Simulation summary

compound; symmetry; functional; remark; result
monoclinic Fe2CoNi8; C2/m; PBEsol; -; net magnetic moment μ 1.1 μB/atom
tetragonal NbTa8; I4/mmm; PET-OMat-S (machine-learned potential); without LO-TO splitting; highest-frequency Γ mode without LO–TO splitting 164 cm-1